First-principles data

## aqueous conversion of [GaCl2(OH)(H2O)2] (trigonal bipyramidal, singlet) to [GaCl2(OH)(H2O)3] (octahedral, singlet), equation balanced using liquid H2O
LC-ωPBE-D3(BJ)/SMD//B3LYP-D4 with no outer waters results
remark: not checked against measurements
ΔG° at 25 °C: 24.1 kJ/mol

## diamond cubic Si (space group Fd-3m), Cu on Si's site, charge 0, spin 1/2, about Cs symmetry, nucleus: Si with 3 Si at 2.34 to 2.37 Å and 1 Cu at 2.37 Å, with the most spin, mean of 2 alike
HSE06 results
remark: not the lowest state that a search found; not HSE06's ground state; may be spin-contaminated; sensitive to the k-mesh
∫(ρ↑ − ρ↓) dV over the atom's Voronoi cell: 0.211 electrons
PAW-sphere s spin population of the atom: 0.014 electrons
p contribution to the site's PAW-sphere spin magnetisation: 0.084 electrons
d-projected spin magnetization within the atom's PAW sphere: 0.001 electrons

## reaction SnCl4(OH2)(g) → SnCl4(g) + H2O(g)
B2GP-PLYP-D3(BJ)//ωB97X-D3(BJ) results
remark: not checked against measurements
BDE at 0 K: 0.25 eV

## reaction 3 Ir(CH2CHCH2)(CO)3(g) + 5/2 Si2H6(g) → Ir3Si5(s) + 3 CH3CHCH2(g) + 9 CO(g) + 6 H2(g)
ωB97M-V with measured sublimation enthalpies and rev-vdW-DF2's formation energy of the solid results
remark: this method missed its lab check
Δ_rH(298 K): -4.52 eV